crystal, case, functional, remark, Al 2p3/2 binding energy shift relative to the substrate peak [eV], Al 2p3/2 initial-state shift vs. the substrate line [eV], core-hole screening contribution to the Al 2p3/2 BE shift relative to the substrate signal [eV]
bare (0001) surface of α-Al₂O₃, "surface Al atom (bonded to 3 O, and to Cl of the adsorbate; 0.5 Å above the adsorbate-free surface's top heavy atom) beside reacted SiH3Cl (split into SiH3 (on O) and Cl (on Al)), surface coverage 0.73 nm⁻²", r2SCAN ΔSCF on r2SCAN+rVV10 geometries, "its lab check passed, but had no case like this; other products may be lower", -0.86, -1.19, 0.33